Computed values

At the r2SCAN level, a C–Y defect pair (C_O–Y_Zr) in monoclinic zirconium oxide (charge 0, at a 3-fold site of O, C1 symmetry, atom: the defect's C, with 1 O and 2 Zr as neighbours) shows an on-site IFC along the stiffest principal axis (rest of the lattice fixed) of 27.2 eV/Å², an intermediate principal value of the onsite force-constant tensor Φii (all other atoms clamped) of 13.8 eV/Å² and an on-site force constant along the softest direction (all other atoms fixed) of 5.71 eV/Å².
At the r2SCAN level, an Al–Zr defect pair (Al_Si–Zr_Si) in α-quartz silicon dioxide (P3221, #154) (charge 0, C1 symmetry, atom: the defect's Al, with 4 O as neighbours) shows an on-site IFC along the stiffest principal axis (rest of the lattice fixed) of 38.2 eV/Å², an intermediate principal value of the onsite force-constant tensor Φii (all other atoms clamped) of 28.8 eV/Å² and an on-site force constant along the softest direction (all other atoms fixed) of 14.8 eV/Å².
According to r2SCAN, Si on Al's site next to Si on Al's site in θ-Al2O3 (C2/m) (charge -2, Cs symmetry, atom: the defect's Si with the longer distance to its nearest O, with 3 O, 1 Si and 2 Al as neighbours) has an on-site IFC along the stiffest principal axis (rest of the lattice fixed) of 29.7 eV/Å², an intermediate principal value of the onsite force-constant tensor Φii (all other atoms clamped) of 27.8 eV/Å² and an on-site force constant along the softest direction (all other atoms fixed) of 23.0 eV/Å².
At the r2SCAN level, a C–N defect pair (C_N–N_O) in disilicon dinitride oxide (Cmc21, #36) (charge +2, C1 symmetry, atom: the defect's N, with 1 C and 2 Si as neighbours) shows an on-site IFC along the stiffest principal axis (rest of the lattice fixed) of 54.1 eV/Å², an intermediate principal value of the onsite force-constant tensor Φii (all other atoms clamped) of 24.4 eV/Å² and an on-site force constant along the softest direction (all other atoms fixed) of 8.56 eV/Å².
At the r2SCAN level, a N–N defect pair (N_i–N_i) in gallium(III) nitride (charge +1, C1 symmetry, atom: one of the defect's two N, with 2 N and 1 Ga as neighbours) shows an on-site IFC along the stiffest principal axis (rest of the lattice fixed) of 56.3 eV/Å², an intermediate principal value of the onsite force-constant tensor Φii (all other atoms clamped) of 38.2 eV/Å² and an on-site force constant along the softest direction (all other atoms fixed) of 5.75 eV/Å².
At the r2SCAN level, a Ga–N defect pair (Ga_As–N_As) in gallium(III) arsenide (charge 0, Cs symmetry, atom: the defect's N, with 4 Ga as neighbours) (remark: the ground state's spin is unsure; a nearby empty level may soften the modes too much; another spin is lower in r2SCAN) shows an on-site IFC along the stiffest principal axis (rest of the lattice fixed) of 11.1 eV/Å², an intermediate principal value of the onsite force-constant tensor Φii (all other atoms clamped) of 10.0 eV/Å² and an on-site force constant along the softest direction (all other atoms fixed) of 9.89 eV/Å².
At the r2SCAN level, a H–H defect pair (H_i–H_i) in cadmium(II) telluride (charge 0, D2d symmetry, atom: the other of the defect's two H, with 1 H as neighbours) shows an on-site IFC along the stiffest principal axis (rest of the lattice fixed) of 33.8 eV/Å², an intermediate principal value of the onsite force-constant tensor Φii (all other atoms clamped) of 0.69 eV/Å² and a harmonic ZPE(H) − ZPE(D) of 51 meV.
At the r2SCAN level, Al on Zn's site next to Al on Zn's site in ZnTe (F-43m) (charge 0, Cs symmetry, atom: the other of the defect's two Al, with 1 Al and 3 Te as neighbours) shows an on-site IFC along the stiffest principal axis (rest of the lattice fixed) of 10.1 eV/Å², an intermediate principal value of the onsite force-constant tensor Φii (all other atoms clamped) of 7.84 eV/Å² and an on-site force constant along the softest direction (all other atoms fixed) of 2.96 eV/Å².